Simulation summary

Task: estimate the r²SCAN+rVV10 result for Ga5P3Te3 (space group Pmm2, orthorhombic).
Answer: one-dimensional rms displacement of Ga atoms at 0 K 0.044 Å, one-dimensional rms displacement of P atoms at 0 K 0.048 Å and one-dimensional rms displacement of Te atoms at 0 K 0.040 Å

Task: estimate the r2SCAN result for Mg2ZnO3 (space group Cc, monoclinic).
Answer: one-dimensional rms displacement of Mg atoms at 0 K 0.050 Å, one-dimensional rms displacement of Zn atoms at 0 K 0.042 Å and one-dimensional rms displacement of O atoms at 0 K 0.054 Å

Q: What does r²SCAN+rVV10 give for MgSe (space group R3m)?
A: The one-dimensional rms displacement of Mg atoms at 0 K is 0.061 Å and the one-dimensional rms displacement of Se atoms at 0 K is 0.047 Å.

Task: estimate the r²SCAN+U result for Rb3UF7 (space group Cm, monoclinic).
Answer: one-dimensional rms displacement of Rb atoms at 0 K 0.053 Å, one-dimensional rms displacement of U atoms at 0 K 0.034 Å and one-dimensional rms displacement of F atoms at 0 K 0.074 Å

Task: estimate the r²SCAN+rVV10 result for Ni2WSe4 (space group I-42m, tetragonal).
Answer: one-dimensional rms displacement of Ni atoms at 0 K 0.050 Å, one-dimensional rms displacement of W atoms at 0 K 0.033 Å and one-dimensional rms displacement of Se atoms at 0 K 0.046 Å

Q: What does r²SCAN+rVV10 give for ZnGa2TeSe3 (space group P1)?
A: The one-dimensional rms displacement of Zn atoms at 0 K is 0.049 Å, the one-dimensional rms displacement of Ga atoms at 0 K is 0.044 Å, the one-dimensional rms displacement of Te atoms at 0 K is 0.039 Å and the one-dimensional rms displacement of Se atoms at 0 K is 0.043 Å.

Q: What does r²SCAN+rVV10 give for Ga2Te2Se (space group Cc)?
A: The one-dimensional rms displacement of Ga atoms at 0 K is 0.046 Å, the one-dimensional rms displacement of Te atoms at 0 K is 0.043 Å and the one-dimensional rms displacement of Se atoms at 0 K is 0.044 Å.

Q: What does r2SCAN give for AuGaS2 (space group Cc)?
A: The one-dimensional rms displacement of Au atoms at 0 K is 0.040 Å, the one-dimensional rms displacement of Ga atoms at 0 K is 0.045 Å and the one-dimensional rms displacement of S atoms at 0 K is 0.052 Å.

Task: estimate the r2SCAN result for Mg2RhIrO6 (space group R3).
Answer: one-dimensional rms displacement of Mg atoms at 0 K 0.050 Å, one-dimensional rms displacement of Rh atoms at 0 K 0.029 Å, one-dimensional rms displacement of Ir atoms at 0 K 0.025 Å and one-dimensional rms displacement of O atoms at 0 K 0.053 Å

Task: estimate the r²SCAN+rVV10 result for chalcopyrite lithium indium diselenide (space group I-42d, tetragonal).
Answer: one-dimensional rms displacement of Li atoms at 0 K 0.093 Å, one-dimensional rms displacement of In atoms at 0 K 0.043 Å and one-dimensional rms displacement of Se atoms at 0 K 0.048 Å

Task: estimate the r2SCAN result for NbP2O7 (niobium pyrophosphate) (space group P21, monoclinic).
Answer: one-dimensional rms displacement of Nb atoms at 0 K 0.034 Å, one-dimensional rms displacement of P atoms at 0 K 0.042 Å and one-dimensional rms displacement of O atoms at 0 K 0.061 Å

Task: estimate the r2SCAN result for BeZnGe2As4 (space group I-4, tetragonal).
Answer: one-dimensional rms displacement of Be atoms at 0 K 0.069 Å, one-dimensional rms displacement of Zn atoms at 0 K 0.045 Å, one-dimensional rms displacement of Ge atoms at 0 K 0.040 Å and one-dimensional rms displacement of As atoms at 0 K 0.040 Å

Task: estimate the r2SCAN result for RuSi4P4 (space group P1, triclinic).
Answer: one-dimensional rms displacement of Ru atoms at 0 K 0.030 Å, one-dimensional rms displacement of Si atoms at 0 K 0.046 Å and one-dimensional rms displacement of P atoms at 0 K 0.044 Å

Task: estimate the r²SCAN+rVV10 result for molybdenum trioxide-II.
Answer: one-dimensional rms displacement of Mo atoms at 0 K 0.033 Å and one-dimensional rms displacement of O atoms at 0 K 0.060 Å

Task: estimate the r²SCAN+rVV10 result for SnO2Se2Cl8 (space group C2/c).
Answer: one-dimensional rms displacement of Sn atoms at 0 K 0.043 Å, one-dimensional rms displacement of O atoms at 0 K 0.069 Å, one-dimensional rms displacement of Se atoms at 0 K 0.049 Å and one-dimensional rms displacement of Cl atoms at 0 K 0.070 Å

Q: What does r2SCAN give for Cu2MgMnS4 (space group I-42m, tetragonal)?
A: The one-dimensional rms displacement of Cu atoms at 0 K is 0.052 Å, the one-dimensional rms displacement of Mg atoms at 0 K is 0.063 Å, the one-dimensional rms displacement of Mn atoms at 0 K is 0.049 Å and the one-dimensional rms displacement of S atoms at 0 K is 0.055 Å.

Q: What does r²SCAN+rVV10 give for CdSnAsP (space group I212121, orthorhombic)?
A: The one-dimensional rms displacement of Cd atoms at 0 K is 0.046 Å, the one-dimensional rms displacement of Sn atoms at 0 K is 0.039 Å, the one-dimensional rms displacement of As atoms at 0 K is 0.043 Å and the one-dimensional rms displacement of P atoms at 0 K is 0.051 Å.

Q: What does r²SCAN+U give for V2OF5 (space group P1, triclinic)?
A: The one-dimensional rms displacement of V atoms at 0 K is 0.038 Å, the one-dimensional rms displacement of O atoms at 0 K is 0.060 Å and the one-dimensional rms displacement of F atoms at 0 K is 0.063 Å.

Q: What does r²SCAN+U give for wolframite-type MnMoO4 (space group P2/c)?
A: The one-dimensional rms displacement of Mn atoms at 0 K is 0.044 Å, the one-dimensional rms displacement of Mo atoms at 0 K is 0.033 Å and the one-dimensional rms displacement of O atoms at 0 K is 0.056 Å.

Q: What does r2SCAN give for Y2Ti2O5S2 (YTOS) (space group I4/mmm, tetragonal)?
A: The one-dimensional rms displacement of Y atoms at 0 K is 0.036 Å, the one-dimensional rms displacement of Ti atoms at 0 K is 0.038 Å, the one-dimensional rms displacement of O atoms at 0 K is 0.058 Å and the one-dimensional rms displacement of S atoms at 0 K is 0.048 Å.

Q: What does r2SCAN give for ZnInGaSe2S2 (space group C2)?
A: The one-dimensional rms displacement of Zn atoms at 0 K is 0.049 Å, the one-dimensional rms displacement of In atoms at 0 K is 0.041 Å, the one-dimensional rms displacement of Ga atoms at 0 K is 0.045 Å, the one-dimensional rms displacement of Se atoms at 0 K is 0.044 Å and the one-dimensional rms displacement of S atoms at 0 K is 0.053 Å.

Task: estimate the r²SCAN+U result for NiP2O7 (space group P21).
Answer: one-dimensional rms displacement of Ni atoms at 0 K 0.034 Å, one-dimensional rms displacement of P atoms at 0 K 0.039 Å and one-dimensional rms displacement of O atoms at 0 K 0.056 Å

Q: What does r2SCAN give for Ag2GaBSe4 (space group I-4, tetragonal)?
A: The one-dimensional rms displacement of Ag atoms at 0 K is 0.054 Å, the one-dimensional rms displacement of Ga atoms at 0 K is 0.044 Å, the one-dimensional rms displacement of B atoms at 0 K is 0.061 Å and the one-dimensional rms displacement of Se atoms at 0 K is 0.043 Å.

Q: What does r²SCAN+rVV10 give for CaBr2·6H2O (space group P321)?
A: The one-dimensional rms displacement of Ca atoms at 0 K is 0.054 Å, the one-dimensional rms displacement of O atoms at 0 K is 0.076 Å, the one-dimensional rms displacement of H atoms at 0 K is 0.156 Å and the one-dimensional rms displacement of Br atoms at 0 K is 0.054 Å.